First-principles data

formula & symmetry & case & theory & remark & surface energy [J/m2] \\
\hline
TaTi2Ge & P4/mmm, tetragonal & (110) surface, 4.7 Å film & HSE06 hybrid DFT & doubtful: it includes the strain energy of another functional's geometry & 2.00 \\
NaCuF3 & Pnma & (001) surface, 10.7 Å film & r2SCAN meta-GGA & doubtful: the cells may differ in a second way, such as a distortion that only some of them made, so their differences needn't come from the stated change & 0.43 \\
SrIr2Ge2 & I4/mmm & (100) surface, 8.4 Å film & HISS & doubtful: it includes the strain energy of another functional's geometry & 1.50 \\
PbO2 & Pnma, orthorhombic & (100) surface, 12.2 Å film & GGA-PBEsol & - & 0.55 \\
TiAgAl2 & I-4m2 & (100) surface, 3.9 Å film & r2SCAN meta-GGA & - & 1.71 \\
WAl & P4/nmm & (001) surface, 11.6 Å film & PET-OMAD-S (machine-learned potential) & - & 1.35 \\
CoW2 & I4/mcm, tetragonal & (101) surface, 7.4 Å film & SevenNet-l3i5 (machine-learned potential) & - & 3.77 \\
Ti2As & I4/mmm & (001) surface, 21.1 Å film & r2SCAN+rVV10 & doubtful: it includes the strain energy of another functional's geometry & 1.90 \\
ZrCaP2 & R3m, rhombohedral & (11-20) surface, 9.4 Å film & SOGGA & doubtful: it includes the strain energy of another functional's geometry & 1.28 \\
C40 CrSi2 & P6222 & (0001) surface, 8.4 Å film & SevenNet-l3i5 (machine-learned potential) & - & 1.35 \\
Sc5As4Se & I4/m & (110) surface, 18.1 Å film & HSE06 hybrid DFT & doubtful: it includes the strain energy of another functional's geometry & 1.20 \\
AgPS & Pnma, orthorhombic & (100) surface, 11.8 Å film & SevenNet-0 (machine-learned potential) & - & 0.15 \\
orthorhombic V2O5 & Pmmn, orthorhombic & (100) surface, 3.5 Å film & r2SCAN+D3(BJ)-ATM & - & 0.57 \\
IrGe4 & Ccce, orthorhombic & (001) surface, 5.7 Å film & optB88-vdW & doubtful: it includes the strain energy of another functional's geometry & 1.00 \\
NdCsS2 & R-3m, rhombohedral & (11-20) surface, 4.2 Å film & MACE-MPA-0 (machine-learned potential) & - & 0.39 \\
FeSeS & P213, cubic & (001) surface, 8.3 Å film & r2SCAN meta-GGA & - & 1.03 \\
AlPd2 & Pnma, orthorhombic & (001) surface, 7.8 Å film & HSE06 hybrid DFT & doubtful: it includes the strain energy of another functional's geometry & 1.73 \\
InCr2Cl6 & P-31m, trigonal & (11-20) surface, 12.4 Å film & r2SCAN meta-GGA & - & 0.10 \\
9R Li & R-3m, rhombohedral & (0001) surface, 7.4 Å film & GGA-PBEsol & - & 0.54 \\
ZnRh5Fe4 & P4/mmm, tetragonal & (110) surface, 4.2 Å film & HSEsol & doubtful: it includes the strain energy of another functional's geometry & 2.33 \\
Ag2Ca3Ge4 & C2/m, monoclinic & (010) surface, 6.5 Å film & BEEF-vdW & doubtful: it includes the strain energy of another functional's geometry & 0.74 \\
Cu3Pt4W & I4/mmm, tetragonal & (100) surface, 5.8 Å film & HSE06 hybrid DFT & doubtful: it includes the strain energy of another functional's geometry & 2.20 \\
La6Co2N & C2/m & (110) surface, 11.2 Å film & r2SCAN meta-GGA & - & 0.64 \\
SnPb2Mg2S5 & R3m, rhombohedral & (11-20) surface, 5.9 Å film & HSE06 hybrid DFT & - & 0.49 \\
Cs2OsO2Cl4 & I4/mmm & (100) surface, 3.6 Å film & r2SCAN+rVV10 & - & 0.22 \\
Ga2NP & Pmc21, orthorhombic & (110) surface, 12.1 Å film & GGA-PBEsol & - & 0.73 \\
IrHfGe & Pnma, orthorhombic & (100) surface, 12.9 Å film & HSE06 hybrid DFT & doubtful: it includes the strain energy of another functional's geometry & 2.08 \\
InTlSe & C2/m, monoclinic & (100) surface, 5.4 Å film & HSE06 hybrid DFT & doubtful: it includes the strain energy of another functional's geometry & 0.12 \\
ScYSi & I4/mmm, tetragonal & (100) surface, 6.3 Å film & HSE06 hybrid DFT & doubtful: it includes the strain energy of another functional's geometry & 1.45 \\
InAu2Mg3 & P4/mmm, tetragonal & (101) surface, 9.5 Å film & r2SCAN meta-GGA & - & 0.93 \\
Al2CoY & Cmcm, orthorhombic & (001) surface, 10.5 Å film & MACE-MPA-0 (machine-learned potential) & - & 1.58 \\
AgNO3 & P21212, orthorhombic & (001) surface, 15.3 Å film & GGA-PBEsol & - & 0.21 \\